With HISS, we obtain for the hexagonal Co2AgAl(11-20) surface (space group P-6m2) (6.7 Å thick film) a net moment of 0.97 μB/atom. With HLE16, we obtain for rhombohedral MgZnPbMnO6 (space group R3) a net moment of 0.30 μB/atom.